Within r2SCAN, polar orthorhombic ZrO2 (space group Pca2₁) ((001) film at +3% biaxial strain, single domain, axis 1 the long one and 3 along the polarization as counted from fluorite) (remark: not checked against measurements) is found to have an elastic stiffness constant C44 of 76 GPa, an elastic stiffness constant C55 of 36 GPa and an elastic stiffness constant C66 of 75 GPa.
polar orthorhombic (Pca21) ZrO2 with Sc on 12.5% of the cation sites and F on 6.25% of the anion sites (stress-free, one quasi-random Zr28Sc4O60F4 cell, single domain, axis 1 the long one and 3 along the polarization as counted from fluorite) was studied in PBEsol (remark: not checked against measurements), where its elastic stiffness constant C44 equals 77 GPa, its elastic stiffness constant C55 equals 80 GPa and its elastic stiffness constant C66 equals 110 GPa.
Within PBEsol, polar o-ZrO2 with 6.25% of the cations replaced by Lu and 1.56% of the O sites left vacant as compensation (stress-free, one quasi-random Zr30Lu2O63 cell, single domain, axis 1 the long one and 3 along the polarization as counted from fluorite) (remark: not checked against measurements) is found to have an elastic stiffness constant C44 of 76 GPa, an elastic stiffness constant C55 of 75 GPa and an elastic stiffness constant C66 of 108 GPa.
Within r2SCAN, ZrO2 (polar orthorhombic, No. 29) doped with Gd and Nb on 3.12% and 3.12% of the cation sites respectively (stress-free, one quasi-random Zr30GdNbO64 cell, single domain, axis 1 the long one and 3 along the polarization as counted from fluorite) (remark: not checked against measurements) is found to have an elastic stiffness constant C44 of 84 GPa, an elastic stiffness constant C55 of 80 GPa and an elastic stiffness constant C66 of 118 GPa.